Relaxed structures from a DFT study of these cases:
- La on Si's site with added H near the interface of nitrided SiO2 on the polar faces of 4H-SiC
- La on Si's site near the interface of nitrided SiO2 on the polar faces of 4H-SiC

They can include metastable forms and reference structures, such as a clean host or a free molecule. Learned potentials proposed many of the starting structures, and made any amorphous part.

A periodic cell (C83H4LaN13O62Si121, charge +2), relaxed in r2SCAN:
284
Lattice="11.0972 0 0 -0.4268 11.089 0 -0.4669 -0.38 26.8402" pbc="T T T"
C 7.977 0.707 0.528
C 2.011 2.061 0.712
C 6.329 6.521 0.744
C 3.273 7.287 0.678
C 0.201 7.951 0.673
C 10.118 2.945 0.785
N 4.991 1.381 0.911
C 1.204 5.059 0.854
N 8.364 8.791 0.878
N 5.392 9.572 0.856
N 2.437 10.254 0.935
N 10.531 10.975 0.89
N 7.08 3.614 0.957
N 4.179 4.286 0.966
N 9.238 5.83 0.997
Si 7.092 10.014 1.231
Si 1.563 0.329 1.345
Si 9.716 1.142 1.289
Si 6.669 1.906 1.325
Si 3.742 2.59 1.345
Si 5.015 7.862 1.264
Si 1.981 8.56 1.32
Si 10.035 9.294 1.277
Si 4.126 10.764 1.343
Si 0.75 3.334 1.413
Si 8.763 4.14 1.409
Si 5.828 4.781 1.417
Si 2.932 5.515 1.412
Si -0.169 6.251 1.448
Si 8.038 7.082 1.389
C 1.564 0.381 3.24
C 9.67 1.138 3.201
C 6.696 1.861 3.223
C 3.699 2.594 3.249
C 4.979 7.776 3.186
C 1.981 8.499 3.222
C 10.114 9.241 3.2
C 7.115 10.032 3.169
C 4.128 10.737 3.239
C 0.73 3.337 3.285
C 8.816 4.093 3.283
C 5.841 4.834 3.289
C 2.869 5.567 3.284
C -0.132 6.29 3.303
C 7.966 7.06 3.268
Si 6.685 8.301 3.839
Si 3.698 9.011 3.847
Si 8.821 10.491 3.822
Si 6.264 0.145 3.853
Si 3.271 0.873 3.872
Si 0.286 1.608 3.865
Si 8.39 2.36 3.863
Si 5.414 3.095 3.873
Si 2.439 3.833 3.894
Si 10.53 4.566 3.9
Si 7.542 5.331 3.902
Si 4.568 6.066 3.889
Si 1.577 6.786 3.89
Si 9.677 7.537 3.883
Si 0.708 9.746 3.855
C 8.819 10.482 5.736
C 6.264 0.143 5.761
C 3.274 0.876 5.779
C 0.284 1.61 5.768
C 8.391 2.36 5.762
C 5.419 3.101 5.765
C 2.431 3.838 5.785
C 10.527 4.575 5.785
C 7.541 5.326 5.793
C 4.562 6.065 5.789
C 1.571 6.789 5.787
C 9.672 7.53 5.775
C 6.678 8.282 5.757
C 3.698 9.006 5.761
C 0.713 9.742 5.767
Si 1.566 0.378 6.381
Si 9.664 1.12 6.356
Si 6.687 1.867 6.384
Si 3.72 2.608 6.375
Si 0.714 3.346 6.374
Si 8.816 4.087 6.387
Si 5.837 4.827 6.401
Si 2.856 5.563 6.403
Si -0.142 6.302 6.394
Si 7.963 7.049 6.395
Si 4.979 7.786 6.399
Si 1.993 8.511 6.394
Si 10.097 9.249 6.37
Si 7.111 9.997 6.375
Si 4.133 10.733 6.383
C 9.65 1.122 8.241
C 1.567 0.377 8.309
C 6.678 1.874 8.287
C 3.733 2.616 8.255
C 0.707 3.355 8.257
C 8.814 4.091 8.278
C 5.836 4.827 8.306
C 2.856 5.561 8.306
C -0.146 6.307 8.292
C 7.964 7.043 8.304
C 4.975 7.78 8.306
C 1.988 8.507 8.293
C 10.095 9.239 8.26
C 7.107 9.989 8.282
C 4.134 10.735 8.284
Si 10.918 -0.122 8.848
Si 2.025 2.139 8.826
Si 10.088 2.845 8.845
Si 7.941 0.628 8.882
Si 4.973 1.371 8.91
Si 7.118 3.596 8.92
Si 4.136 4.33 8.928
Si 1.141 5.087 8.896
Si 9.251 5.808 8.92
Si 6.257 6.552 8.93
Si 3.269 7.286 8.939
Si 0.279 8.027 8.92
Si 8.393 8.769 8.912
Si 5.4 9.499 8.928
Si 2.439 10.218 8.918
C 2.091 2.321 10.637
C 10.09 2.828 10.729
C 10.297 10.911 10.68
C 7.884 0.624 10.782
C 4.96 1.371 10.837
C 7.137 3.599 10.837
C 1.139 5.112 10.805
C 9.262 5.801 10.84
C 6.262 6.554 10.841
C 8.38 8.76 10.832
C 2.545 10.107 10.77
C 4.158 4.353 10.863
C 3.27 7.264 10.863
C 0.273 8.026 10.854
C 5.407 9.478 10.853
Si 0.706 3.357 11.246
Si 9.577 1.125 11.319
Si 6.662 1.885 11.44
Si 8.865 4.068 11.444
Si 7.975 7.033 11.448
Si 7.092 9.988 11.45
Si 3.736 2.636 11.472
Si 5.877 4.835 11.483
Si 2.846 5.559 11.477
Si -0.141 6.296 11.496
Si 4.971 7.755 11.497
Si 1.981 8.483 11.49
Si 10.081 9.236 11.463
Si 4.149 10.724 11.473
La 1.492 0.466 11.921
C 0.783 3.225 13.035
C 9.509 1.054 13.185
C 6.669 1.892 13.321
C 8.005 7.062 13.318
C 7.063 9.98 13.349
C 3.693 2.618 13.444
C 8.939 4.045 13.388
C 5.916 4.845 13.394
C 2.847 5.585 13.406
C 4.953 7.737 13.429
C 1.941 8.557 13.416
C 10.144 9.338 13.418
C 4.098 10.74 13.422
C -0.118 6.263 13.453
H 10.516 1.275 13.57
Si 8.386 2.355 13.915
Si 2.332 3.877 13.902
Si 7.673 5.332 13.947
Si 8.745 10.476 13.937
Si 6.265 0.173 13.992
Si 5.462 3.151 14.031
Si -0.339 4.426 13.953
Si 9.681 7.584 13.999
Si 6.678 8.248 13.992
Si 3.67 8.99 13.988
Si 4.577 5.989 14.067
Si 1.558 6.766 14.122
Si 3.42 0.919 14.295
Si 0.699 9.728 14.343
C 1.6 0.471 14.361
Si 0.83 2.084 14.521
C 0.987 3.674 15.395
O 8.542 2.16 15.542
H 6.7 8.249 15.472
O 7.925 5.44 15.562
O 3.465 8.912 15.609
O 8.651 10.713 15.572
N 6.429 0.436 15.725
O 4.542 5.676 15.695
N 9.5 7.751 15.707
N 5.52 3.159 15.782
O 3.849 1.039 15.852
N 1.624 6.733 15.898
N 0.737 9.299 16.009
Si 8.057 0.741 16.22
Si 5.29 1.546 16.419
Si 2.165 8.333 16.404
H 1.112 3.779 16.47
Si 8.966 6.292 16.465
O 10.33 5.397 16.703
Si 5.042 4.528 16.763
Si 10.44 8.692 16.83
Si 0.592 6.182 17.229
O 8.035 0.883 17.79
O 3.925 3.911 17.803
O 6.116 5.219 17.751
O 8.232 6.768 17.784
O -0.01 7.58 17.818
O 2.67 8.225 17.901
O 9.708 9.628 17.912
O 5.168 1.638 18.026
O 1.155 5.57 18.636
Si 6.88 6.382 18.575
O 5.977 7.717 18.691
O 0.341 0.596 18.782
Si 4.07 2.607 18.786
O 2.638 1.869 18.877
Si 7.667 0.426 19.306
O 2.087 10.32 19.291
O 6.085 10.367 19.32
Si 10.033 10.47 19.261
Si 2.519 8.771 19.412
Si 1.794 0.665 19.515
O 9.058 -0.158 19.847
Si 5.584 8.87 19.765
O 7.437 5.835 19.974
O 7.409 1.778 20.138
O 10.152 6.206 20.141
Si 0.694 6.318 20.064
O 1.472 7.766 20.139
O 3.996 8.793 20.05
O 4.583 2.906 20.269
O -0.347 9.795 20.577
Si 8.81 5.535 20.789
O 8.926 3.91 20.888
O 1.507 0.821 21.114
O 6.31 8.463 21.138
Si 7.915 2.731 21.366
O 1.196 5.579 21.415
Si 5.118 2.655 21.776
Si 0.252 10.684 21.826
O 6.546 3.406 21.931
O 5.415 1.096 22.135
O 8.58 6.167 22.244
O 7.639 10.434 22.178
O 8.649 1.853 22.51
Si 6.638 9.222 22.514
O 10.571 0.114 22.742
O 3.982 3.141 22.796
O 1.281 9.907 22.803
Si 9.01 0.352 23.004
Si 1.292 5.766 23.017
O 5.31 9.822 23.202
O 2.347 6.919 23.434
Si 5.28 0.245 23.509
Si 7.724 6.628 23.514
O 7.331 8.181 23.491
O 1.82 4.376 23.617
O 6.39 5.719 23.663
O -0.105 6.141 23.726
O 3.728 0.227 23.881
Si 3.184 3.671 24.083
Si 2.044 10.361 24.166
O 8.671 0.033 24.575
O 6.16 0.862 24.744
O 4.582 7.327 24.706
O 4.201 4.691 24.821
Si 5.296 5.873 24.83
O 8.627 6.539 24.831
Si 2.985 7.526 24.78
O 2.566 9.058 24.942
O 1.502 0.131 25.126
O 2.66 2.527 25.1
Si 10.122 6.057 25.086
O -0.057 2.164 25.198
O 8.26 2.384 25.339
Si 7.612 0.873 25.488
O 9.985 4.476 25.457
Si 1.416 1.653 25.675
Si 9.73 2.918 25.803
O 2.511 6.699 26.113
O -0.284 7.154 26.11
O 6.143 5.884 26.203
H 0.784 4.681 26.604

A periodic cell (C83H4LaN13O62Si121, charge +2), relaxed in r2SCAN:
284
Lattice="11.0972 0 0 -0.4268 11.089 0 -0.4669 -0.38 26.8402" pbc="T T T"
C 7.982 0.71 0.529
C 2.017 2.064 0.708
C 6.337 6.525 0.737
C 3.279 7.292 0.674
C 0.206 7.956 0.667
C 10.124 2.947 0.781
C 1.211 5.063 0.849
N 5.401 9.575 0.85
N 4.999 1.385 0.906
N 8.371 8.795 0.871
N 2.444 10.258 0.931
N 10.537 10.978 0.886
N 7.087 3.617 0.953
N 4.186 4.291 0.959
N 9.245 5.832 0.991
Si 7.099 10.017 1.226
Si 1.57 0.332 1.339
Si 9.723 1.144 1.284
Si 6.675 1.91 1.321
Si 3.75 2.595 1.335
Si 5.022 7.862 1.254
Si 1.989 8.56 1.31
Si 10.041 9.297 1.269
Si 4.134 10.766 1.335
Si 0.757 3.338 1.406
Si 8.77 4.144 1.402
Si 5.835 4.786 1.408
Si 2.939 5.521 1.404
Si -0.162 6.256 1.439
Si 8.045 7.085 1.38
C 1.572 0.385 3.235
C 9.678 1.141 3.198
C 6.704 1.865 3.219
C 3.708 2.599 3.24
C 4.987 7.78 3.179
C 1.988 8.503 3.215
C 10.121 9.245 3.195
C 7.123 10.035 3.166
C 4.137 10.741 3.23
C 0.738 3.341 3.279
C 8.822 4.097 3.277
C 5.849 4.84 3.281
C 2.877 5.572 3.277
C -0.124 6.295 3.295
C 7.974 7.066 3.26
Si 6.272 0.149 3.845
Si 6.692 8.304 3.831
Si 3.706 9.013 3.837
Si 0.717 9.747 3.846
Si 8.831 10.494 3.816
Si 3.283 0.877 3.861
Si 0.294 1.611 3.857
Si 8.399 2.363 3.856
Si 5.422 3.101 3.863
Si 2.45 3.838 3.882
Si 10.538 4.572 3.889
Si 7.548 5.338 3.892
Si 4.576 6.072 3.881
Si 1.585 6.791 3.881
Si 9.684 7.541 3.875
C 8.829 10.487 5.737
C 6.275 0.147 5.755
C 3.289 0.882 5.766
C 0.294 1.614 5.765
C 8.402 2.364 5.761
C 5.43 3.109 5.756
C 2.444 3.844 5.773
C 10.535 4.582 5.775
C 7.546 5.336 5.782
C 4.571 6.072 5.782
C 1.579 6.793 5.779
C 9.68 7.535 5.768
C 6.687 8.287 5.752
C 3.707 9.011 5.755
C 0.723 9.744 5.757
Si 9.675 1.123 6.349
Si 1.584 0.379 6.362
Si 6.693 1.874 6.371
Si 3.733 2.613 6.362
Si 0.727 3.355 6.351
Si 8.82 4.1 6.367
Si 5.844 4.835 6.393
Si 2.867 5.57 6.393
Si -0.134 6.309 6.385
Si 7.971 7.057 6.39
Si 4.987 7.792 6.395
Si 2.003 8.513 6.387
Si 10.109 9.251 6.362
Si 7.119 10 6.365
Si 4.145 10.737 6.375
C 3.747 2.621 8.242
C 0.725 3.367 8.233
C 1.592 0.377 8.279
C 9.668 1.126 8.267
C 6.682 1.883 8.277
C 8.812 4.109 8.256
C 5.843 4.834 8.299
C 2.868 5.567 8.295
C -0.139 6.313 8.285
C 7.971 7.053 8.3
C 4.984 7.786 8.306
C 1.998 8.506 8.287
C 10.108 9.241 8.254
C 7.116 9.988 8.278
C 4.152 10.739 8.278
Si 7.918 0.625 8.848
Si 2.039 2.138 8.796
Si 10.102 2.892 8.786
Si -0.552 10.95 8.832
Si 4.979 1.376 8.91
Si 7.121 3.607 8.914
Si 4.142 4.336 8.924
Si 1.155 5.101 8.883
Si 9.257 5.82 8.917
Si 6.264 6.557 8.931
Si 3.279 7.287 8.942
Si 0.29 8.029 8.921
Si 8.407 8.774 8.917
Si 5.411 9.5 8.935
Si 2.46 10.216 8.905
C 2.106 2.322 10.601
C 10.085 2.868 10.673
C 10.374 10.909 10.675
C 7.891 0.637 10.79
C 4.976 1.376 10.841
C 7.132 3.605 10.828
C 1.146 5.122 10.785
C 9.262 5.802 10.837
C 6.267 6.555 10.84
C 8.394 8.764 10.836
C 2.571 10.104 10.752
Si 9.615 1.124 10.853
C 4.158 4.357 10.858
C 3.277 7.262 10.868
C 0.274 8.034 10.854
C 5.435 9.486 10.864
Si 0.714 3.365 11.201
Si 8.844 4.074 11.448
Si 7.976 7.042 11.447
Si 6.676 1.902 11.46
Si 3.745 2.645 11.472
Si 5.872 4.842 11.485
Si 2.844 5.55 11.499
Si -0.14 6.3 11.495
Si 4.981 7.758 11.505
Si 1.984 8.481 11.491
Si 10.084 9.255 11.47
Si 7.124 9.992 11.473
Si 4.172 10.724 11.48
La 1.591 0.496 11.939
H 10.126 1.333 12.62
C 0.738 3.202 12.963
C 6.699 1.895 13.337
C 7.999 7.072 13.316
C 3.664 2.592 13.435
C 8.909 4.056 13.377
C 5.899 4.841 13.396
C 2.823 5.526 13.428
C -0.127 6.261 13.442
C 4.963 7.74 13.432
C 1.949 8.537 13.409
C 10.141 9.344 13.429
C 7.121 10.035 13.368
C 4.097 10.741 13.425
C 9.795 1.198 13.663
Si 2.227 3.78 13.924
Si -0.366 4.41 13.918
Si 7.654 5.345 13.943
Si 6.264 0.182 14.003
Si 8.397 2.395 14.019
Si 5.441 3.144 14.033
Si 9.678 7.584 13.995
Si 6.696 8.275 13.995
Si 3.674 8.985 13.985
Si 8.812 10.531 14.042
Si 4.553 5.978 14.072
Si 1.556 6.737 14.118
C 1.561 0.459 14.319
Si 3.382 0.914 14.299
Si 0.375 1.915 14.338
Si 0.704 9.71 14.318
C 0.784 3.516 15.295
H 6.712 8.275 15.474
O 7.922 5.445 15.555
O 3.467 8.898 15.606
N 6.364 0.427 15.741
O 8.397 2.206 15.653
O 4.538 5.687 15.704
N 9.504 7.753 15.706
O 8.573 10.704 15.67
N 5.46 3.151 15.782
O 3.778 1.029 15.863
N 1.617 6.722 15.897
N 0.744 9.298 15.995
Si 7.973 0.746 16.281
Si 5.221 1.539 16.424
H 0.813 3.593 16.379
Si 2.167 8.323 16.401
Si 8.961 6.295 16.466
O 10.318 5.399 16.718
Si 5.017 4.528 16.769
Si 10.449 8.69 16.829
Si 0.587 6.17 17.23
O 6.109 5.211 17.745
O 7.951 0.867 17.847
O 3.908 3.923 17.824
O 8.212 6.781 17.775
O -0.001 7.578 17.814
O 2.667 8.236 17.901
O 9.727 9.626 17.917
O 5.116 1.631 18.031
O 1.154 5.564 18.637
Si 6.872 6.371 18.575
O 5.965 7.701 18.723
O 0.326 0.6 18.813
Si 4.048 2.618 18.806
O 2.616 1.888 18.928
O 2.079 10.325 19.305
Si 10.028 10.46 19.273
Si 7.642 0.4 19.364
Si 2.504 8.771 19.416
O 6.054 10.349 19.39
Si 1.781 0.667 19.543
Si 5.561 8.843 19.805
O 9.044 -0.194 19.859
O 7.441 5.806 19.961
O 10.15 6.192 20.139
Si 0.69 6.31 20.062
O 1.455 7.763 20.135
O 3.973 8.769 20.073
O 7.409 1.759 20.192
O 4.603 2.916 20.275
O -0.351 9.779 20.587
Si 8.807 5.529 20.793
O 8.926 3.907 20.927
O 1.494 0.806 21.143
O 6.282 8.431 21.18
Si 7.919 2.725 21.404
O 1.199 5.575 21.414
Si 5.12 2.652 21.786
Si 0.244 10.659 21.841
O 6.548 3.397 21.969
O 5.406 1.091 22.144
O 8.571 6.198 22.232
O 7.612 10.435 22.187
O 8.665 1.845 22.54
Si 6.622 9.216 22.539
O 10.558 0.071 22.762
O 3.973 3.137 22.794
O 1.278 9.886 22.816
Si 9.002 0.334 23.018
Si 1.292 5.768 23.014
O 5.297 9.819 23.228
O 2.345 6.923 23.432
Si 5.271 0.247 23.521
Si 7.722 6.636 23.514
O 7.334 8.192 23.522
O 1.819 4.38 23.624
O 6.389 5.725 23.654
O -0.109 6.141 23.718
O 3.717 0.23 23.888
Si 3.183 3.671 24.083
Si 2.042 10.354 24.174
O 8.659 0.017 24.587
O 4.584 7.325 24.703
O 6.153 0.869 24.753
O 4.206 4.687 24.817
Si 5.298 5.872 24.824
O 8.627 6.525 24.829
Si 2.986 7.524 24.779
O 2.573 9.056 24.952
O 1.499 0.125 25.132
O 2.659 2.527 25.1
Si 10.124 6.055 25.081
O -0.057 2.157 25.193
O 8.263 2.381 25.339
Si 7.608 0.873 25.492
O 9.994 4.473 25.453
Si 1.416 1.65 25.672
Si 9.733 2.916 25.798
O 2.513 6.693 26.108
O -0.283 7.153 26.103
O 6.149 5.881 26.195
H 0.791 4.684 26.598

A periodic cell (C83H4LaN13O62Si121, charge +3, net moment 1 μB), relaxed in r2SCAN:
284
Lattice="11.0972 0 0 -0.4268 11.089 0 -0.4669 -0.38 26.8402" pbc="T T T"
C 7.975 0.711 0.523
C 3.255 7.264 0.642
C 0.216 7.93 0.647
C 2.007 2.063 0.71
C 6.31 6.52 0.733
C 10.113 2.947 0.781
C 1.196 5.051 0.85
N 4.989 1.384 0.908
N 8.371 8.793 0.878
N 5.391 9.58 0.853
N 2.439 10.265 0.932
N 10.53 10.977 0.889
N 7.074 3.617 0.953
N 4.171 4.282 0.963
N 9.228 5.834 0.994
Si 7.096 10.027 1.226
Si 1.56 0.341 1.345
Si 9.709 1.148 1.286
Si 6.667 1.909 1.322
Si 3.736 2.587 1.345
Si 5.019 7.887 1.274
Si 1.985 8.594 1.327
Si 10.035 9.31 1.28
Si 4.129 10.778 1.345
Si 0.743 3.328 1.413
Si 8.756 4.138 1.408
Si 5.818 4.775 1.419
Si 2.922 5.493 1.415
Si -0.176 6.236 1.448
Si 8.039 7.09 1.394
C 1.563 0.382 3.238
C 9.67 1.138 3.197
C 6.695 1.863 3.219
C 3.696 2.595 3.246
C 4.97 7.776 3.178
C 1.984 8.496 3.209
C 10.117 9.236 3.195
C 7.114 10.032 3.163
C 4.128 10.741 3.236
C 0.727 3.337 3.283
C 8.812 4.094 3.279
C 5.837 4.835 3.286
C 2.864 5.565 3.28
C -0.136 6.289 3.297
C 7.958 7.06 3.266
Si 6.685 8.306 3.842
Si 8.819 10.496 3.821
Si 6.264 0.151 3.853
Si 3.27 0.877 3.875
Si 0.283 1.609 3.869
Si 8.387 2.361 3.864
Si 5.411 3.095 3.874
Si 2.435 3.83 3.897
Si 10.525 4.563 3.902
Si 7.537 5.329 3.904
Si 4.563 6.063 3.89
Si 1.573 6.782 3.887
Si 9.674 7.535 3.885
Si 3.7 9.02 3.851
Si 0.707 9.752 3.858
C 8.819 10.481 5.732
C 6.265 0.144 5.758
C 3.273 0.877 5.776
C 0.282 1.61 5.769
C 8.39 2.359 5.76
C 5.418 3.102 5.763
C 2.429 3.838 5.784
C 10.525 4.575 5.783
C 7.538 5.326 5.79
C 4.558 6.066 5.786
C 1.567 6.788 5.781
C 9.669 7.53 5.772
C 6.674 8.282 5.754
C 3.695 9.008 5.758
C 0.711 9.74 5.761
Si 1.566 0.379 6.384
Si 9.663 1.121 6.361
Si 6.686 1.87 6.386
Si 3.72 2.609 6.377
Si 0.712 3.346 6.377
Si 8.814 4.087 6.389
Si 5.835 4.827 6.403
Si 2.854 5.562 6.404
Si -0.146 6.301 6.396
Si 7.959 7.048 6.398
Si 4.976 7.785 6.4
Si 1.99 8.508 6.388
Si 10.095 9.249 6.373
Si 7.11 9.998 6.377
Si 4.133 10.737 6.378
C 9.651 1.12 8.241
C 1.565 0.378 8.309
C 6.677 1.875 8.286
C 3.732 2.617 8.254
C 0.705 3.354 8.256
C 8.812 4.091 8.276
C 5.833 4.828 8.304
C 2.852 5.561 8.304
C -0.149 6.307 8.29
C 7.961 7.045 8.302
C 4.972 7.781 8.304
C 1.984 8.502 8.287
C 10.094 9.242 8.262
C 7.106 9.989 8.281
C 4.138 10.737 8.278
Si 2.026 2.143 8.831
Si 10.085 2.845 8.848
Si 10.915 -0.121 8.864
Si 7.94 0.63 8.886
Si 4.973 1.376 8.912
Si 7.116 3.598 8.923
Si 4.134 4.332 8.931
Si 1.137 5.086 8.899
Si 9.247 5.808 8.923
Si 6.255 6.551 8.932
Si 3.268 7.283 8.936
Si 0.272 8.025 8.922
Si 8.391 8.769 8.917
Si 5.401 9.498 8.926
Si 2.44 10.217 8.88
C 2.096 2.337 10.636
C 10.085 2.829 10.729
C 2.61 10.043 10.745
C 10.295 10.913 10.69
C 7.878 0.629 10.783
C 4.956 1.38 10.839
C 7.131 3.603 10.836
C 1.131 5.115 10.805
C 9.254 5.802 10.839
C 6.257 6.556 10.841
C 8.37 8.757 10.833
C 5.399 9.479 10.85
C 4.158 4.363 10.863
C 3.266 7.271 10.859
C 0.26 8.028 10.854
Si 0.701 3.359 11.246
Si 9.575 1.121 11.32
Si 6.663 1.891 11.445
Si 8.861 4.068 11.447
Si 3.732 2.651 11.478
Si 5.874 4.84 11.487
Si 2.837 5.557 11.482
Si -0.152 6.294 11.501
Si 7.967 7.035 11.451
Si 4.968 7.754 11.504
Si 1.956 8.451 11.518
Si 10.066 9.247 11.468
Si 7.093 9.993 11.455
Si 4.181 10.746 11.502
La 1.517 0.466 11.906
C 0.782 3.212 13.031
C 9.508 1.051 13.186
C 6.668 1.892 13.324
C 8 7.061 13.32
C 3.692 2.618 13.446
C 8.936 4.043 13.388
C 5.913 4.845 13.395
C 2.842 5.583 13.406
C 4.948 7.736 13.43
C 1.935 8.556 13.421
C 10.139 9.336 13.421
C 7.058 9.979 13.351
C 4.097 10.741 13.428
C -0.123 6.258 13.454
H 10.518 1.26 13.567
Si 8.387 2.353 13.919
Si 2.327 3.872 13.903
Si 8.742 10.476 13.941
Si 6.268 0.176 14.002
Si 5.461 3.151 14.037
Si -0.342 4.418 13.954
Si 7.67 5.33 13.95
Si 9.675 7.582 14.004
Si 6.675 8.247 13.996
Si 3.666 8.987 13.992
Si 4.573 5.987 14.071
Si 1.551 6.759 14.13
C 1.599 0.468 14.348
Si 3.411 0.92 14.306
Si 0.691 9.734 14.352
Si 0.83 2.072 14.519
C 0.981 3.667 15.39
O 8.543 2.159 15.544
H 6.692 8.249 15.476
O 7.92 5.435 15.563
O 3.455 8.915 15.61
O 8.647 10.711 15.575
N 6.43 0.438 15.731
O 4.54 5.676 15.697
N 9.493 7.745 15.71
N 5.519 3.161 15.786
O 3.85 1.039 15.857
N 1.623 6.73 15.9
N 0.728 9.294 16.012
Si 8.058 0.741 16.227
Si 5.29 1.548 16.426
Si 2.157 8.334 16.409
H 1.106 3.776 16.464
Si 8.965 6.283 16.468
O 10.332 5.39 16.694
Si 5.041 4.529 16.769
Si 10.433 8.686 16.834
Si 0.589 6.176 17.228
O 8.036 0.883 17.796
O 3.922 3.912 17.805
O 6.114 5.219 17.758
O 8.241 6.752 17.793
O -0.014 7.573 17.82
O 2.666 8.229 17.904
O 9.699 9.621 17.917
O 5.167 1.64 18.033
O 1.154 5.565 18.634
Si 6.883 6.379 18.582
O 5.988 7.72 18.692
O 0.347 0.584 18.779
Si 4.068 2.61 18.791
O 2.638 1.87 18.887
Si 7.671 0.426 19.313
O 2.096 10.32 19.31
O 6.088 10.368 19.331
Si 10.033 10.465 19.261
Si 2.524 8.769 19.417
Si 1.796 0.663 19.519
Si 5.588 8.869 19.767
O 9.064 -0.152 19.855
O 7.436 5.84 19.987
O 7.411 1.779 20.147
O 10.157 6.208 20.148
Si 0.697 6.317 20.058
O 1.477 7.761 20.144
O 4.002 8.783 20.053
O 4.586 2.913 20.272
O -0.348 9.787 20.578
Si 8.813 5.538 20.793
O 8.929 3.915 20.899
O 1.498 0.82 21.118
O 6.311 8.46 21.144
Si 7.92 2.733 21.37
O 1.204 5.569 21.408
Si 5.122 2.655 21.775
Si 0.249 10.678 21.822
O 6.55 3.401 21.944
O 5.405 1.093 22.135
O 7.628 10.443 22.185
O 8.592 6.173 22.254
O 8.659 1.857 22.517
Si 6.633 9.226 22.513
O 10.571 0.1 22.75
O 3.992 3.145 22.803
O 1.281 9.903 22.803
Si 9.013 0.353 23.003
Si 1.304 5.76 23.001
O 5.302 9.818 23.207
O 2.359 6.916 23.423
Si 5.276 0.244 23.506
Si 7.734 6.644 23.514
O 7.328 8.191 23.5
O 1.827 4.38 23.627
O 6.405 5.726 23.676
O -0.085 6.149 23.726
O 3.726 0.223 23.897
Si 3.191 3.669 24.085
Si 2.035 10.365 24.164
O 8.677 0.04 24.579
O 6.156 0.864 24.743
O 4.58 7.327 24.731
O 4.202 4.696 24.832
Si 5.3 5.872 24.826
O 8.643 6.566 24.837
Si 2.987 7.54 24.756
O 2.544 9.055 24.953
O 1.495 0.132 25.13
O 2.663 2.53 25.107
Si 10.129 6.053 25.067
O -0.057 2.173 25.196
O 8.254 2.395 25.339
Si 7.61 0.879 25.477
O 9.985 4.484 25.459
Si 1.414 1.656 25.67
Si 9.726 2.92 25.797
O 2.513 6.696 26.113
O -0.262 7.174 26.104
O 6.142 5.9 26.21
H 0.777 4.665 26.6
